First-principles data

Within GGA-PBEsol, MgSnF6 (Fm-3m) (under an applied pressure of 4 GPa) is found to have a low-frequency dielectric constant of 4.9.

Within r²SCAN, ordered Ta0.5Nb0.5W2 (Cmm2) is found to have a density of states within about 0.2 eV of the Fermi energy of 0.490 states/eV per atom, an orientationally averaged unscreened plasma frequency of 6.220 eV and a direction-averaged ρλ of 9.827 10⁻¹⁶ Ω m².

Within GGA-PBEsol, La2PTe (R-3m) is found to have an electron-phonon resistivity at 300 K of 26.5 μΩ-cm.

Cs2SrZn2Se3S (Cm) was studied in r²SCAN, where its average Se nearest-neighbor distance equals 2.440 Å and its average S nearest-neighbor distance equals 2.408 Å.